DFT results

Formula, Symmetry, Theory, Result
Pr2ZrS5, Pnma, r2SCAN meta-GGA, Bader partial charge averaged over Pr sites 1.97 e; Bader partial charge averaged over Zr sites 2.20 e; Bader partial charge averaged over S sites -1.23 e
SrCa4Zn, No. 123, r2SCAN meta-GGA, Bader partial charge averaged over Sr sites 0.78 e; Bader partial charge averaged over Ca sites 0.31 e; Bader partial charge averaged over Zn sites -2.01 e
Na2Ag2TiS4, No. 121, r2SCAN+rVV10, Bader partial charge averaged over Na sites 0.87 e; Bader partial charge averaged over Ag sites 0.35 e; Bader partial charge averaged over Ti sites 1.76 e; Bader partial charge averaged over S sites -1.05 e
Tl2Pb3ZrSe6, No. 12, r2SCAN+rVV10, Bader partial charge averaged over Tl sites 0.54 e; Bader partial charge averaged over Pb sites 0.95 e; Bader partial charge averaged over Zr sites 2.01 e; Bader partial charge averaged over Se sites -0.99 e
Ba4AgAuO, No. 63, r2SCAN meta-GGA, Bader partial charge averaged over Ba sites 1.18 e; Bader partial charge averaged over Ag sites -1.50 e; Bader partial charge averaged over Au sites -1.73 e; Bader partial charge averaged over O sites -1.48 e
La2RhAgIn, No. 11, r2SCAN meta-GGA, Bader partial charge averaged over La sites 1.35 e; Bader partial charge averaged over Rh sites -1.34 e; Bader partial charge averaged over Ag sites -1.11 e; Bader partial charge averaged over In sites -0.24 e
Cs2UAs2O9, Pmmn, r2SCAN meta-GGA, Bader partial charge averaged over Cs sites 0.92 e; Bader partial charge averaged over U sites 3.08 e; Bader partial charge averaged over As sites 2.79 e; Bader partial charge averaged over O sites -1.17 e
MoCrAs2, No. 44, r2SCAN meta-GGA, Bader partial charge averaged over Mo sites 0.66 e; Bader partial charge averaged over Cr sites 0.90 e; Bader partial charge averaged over As sites -0.78 e
CsTmZnTe3, No. 63, r2SCAN+rVV10, Bader partial charge averaged over Cs sites 0.78 e; Bader partial charge averaged over Tm sites 1.81 e; Bader partial charge averaged over Zn sites 0.53 e; Bader partial charge averaged over Te sites -1.04 e
FeO(O2)(SO4), P-1, r2SCAN+rVV10, Bader partial charge averaged over Fe sites 1.93 e; Bader partial charge averaged over S sites 4.04 e; Bader partial charge averaged over O sites -0.85 e
V2MoIn, No. 123, r2SCAN meta-GGA, Bader partial charge averaged over V sites 0.59 e; Bader partial charge averaged over Mo sites -0.62 e; Bader partial charge averaged over In sites -0.57 e
RbAlF4, No. 59, r2SCAN meta-GGA, Bader partial charge averaged over Rb sites 0.92 e; Bader partial charge averaged over Al sites 2.65 e; Bader partial charge averaged over F sites -0.89 e
Sr6IrPt, Amm2, r2SCAN+rVV10, Bader partial charge averaged over Sr sites 0.88 e; Bader partial charge averaged over Ir sites -2.77 e; Bader partial charge averaged over Pt sites -2.51 e
Ba8NiAg2, No. 12, r2SCAN+rVV10, Bader partial charge averaged over Ba sites 0.54 e; Bader partial charge averaged over Ni sites -1.63 e; Bader partial charge averaged over Ag sites -1.36 e
Ca2Ag, No. 62, r2SCAN meta-GGA, Bader partial charge averaged over Ca sites 0.88 e; Bader partial charge averaged over Ag sites -1.77 e
Cs2Li2PuO6, No. 166, r2SCAN meta-GGA, Bader partial charge averaged over Cs sites 0.86 e; Bader partial charge averaged over Li sites 0.90 e; Bader partial charge averaged over Pu sites 2.83 e; Bader partial charge averaged over O sites -1.06 e
K2NaFeF6, Fm-3m, r2SCAN+U, Bader partial charge averaged over K sites 0.90 e; Bader partial charge averaged over Na sites 0.90 e; Bader partial charge averaged over Fe sites 2.12 e; Bader partial charge averaged over F sites -0.81 e
ordered Ba0.5Sr0.5Mg5, No. 47, r2SCAN meta-GGA, Bader partial charge averaged over Ba sites 1.05 e; Bader partial charge averaged over Sr sites 1.28 e; Bader partial charge averaged over Mg sites -0.23 e
Sc3PtAg2, No. 123, r2SCAN meta-GGA, Bader partial charge averaged over Sc sites 1.60 e; Bader partial charge averaged over Pt sites -1.94 e; Bader partial charge averaged over Ag sites -1.43 e
C15H17BrO3S, No. 2, r2SCAN+rVV10, Bader partial charge averaged over C sites 0.05 e; Bader partial charge averaged over H sites 0.04 e; Bader partial charge averaged over O sites -1.30 e; Bader partial charge averaged over S sites 2.64 e; Bader partial charge averaged over Br sites -0.09 e
Cr2O5, No. 19, r2SCAN+U, Bader partial charge averaged over Cr sites 2.17 e; Bader partial charge averaged over O sites -0.87 e
La5Re2O12, No. 12, r2SCAN meta-GGA, Bader partial charge averaged over La sites 2.15 e; Bader partial charge averaged over Re sites 2.28 e; Bader partial charge averaged over O sites -1.27 e
MnP2, No. 58, r2SCAN meta-GGA, Bader partial charge averaged over Mn sites 0.69 e; Bader partial charge averaged over P sites -0.35 e
CaIrZnGe, R3m, r2SCAN meta-GGA, Bader partial charge averaged over Ca sites 1.42 e; Bader partial charge averaged over Ir sites -1.43 e; Bader partial charge averaged over Zn sites 0.08 e; Bader partial charge averaged over Ge sites -0.07 e
ordered GeSe0.75S0.25, No. 31, r2SCAN meta-GGA, Bader partial charge averaged over Ge sites 0.74 e; Bader partial charge averaged over Se sites -0.70 e; Bader partial charge averaged over S sites -0.87 e
ordered Cs0.5Rb1.5InI3, No. 12, r2SCAN+rVV10, Bader partial charge averaged over Cs sites 0.80 e; Bader partial charge averaged over Rb sites 0.82 e; Bader partial charge averaged over In sites 0.65 e; Bader partial charge averaged over I sites -0.76 e
MgHf4Te8, R-3m, r2SCAN+rVV10, Bader partial charge averaged over Mg sites 1.64 e; Bader partial charge averaged over Hf sites 1.75 e; Bader partial charge averaged over Te sites -1.08 e
La2AlSn2, Immm, r2SCAN meta-GGA, Bader partial charge averaged over La sites 1.33 e; Bader partial charge averaged over Al sites 0.14 e; Bader partial charge averaged over Sn sites -1.40 e
Rb2CePaSe4, P2/m, r2SCAN+rVV10, Bader partial charge averaged over Rb sites 0.78 e; Bader partial charge averaged over Ce sites 1.75 e; Bader partial charge averaged over Pa sites 1.95 e; Bader partial charge averaged over Se sites -1.32 e
Sc3RuZn8, P3m1, r2SCAN meta-GGA, Bader partial charge averaged over Sc sites 1.49 e; Bader partial charge averaged over Ru sites -0.83 e; Bader partial charge averaged over Zn sites -0.46 e
V5MoRh2, No. 38, r2SCAN meta-GGA, Bader partial charge averaged over V sites 0.71 e; Bader partial charge averaged over Mo sites -0.63 e; Bader partial charge averaged over Rh sites -1.46 e
Pa2CoC2, No. 139, r2SCAN meta-GGA, Bader partial charge averaged over Pa sites 1.92 e; Bader partial charge averaged over Co sites -0.34 e; Bader partial charge averaged over C sites -1.75 e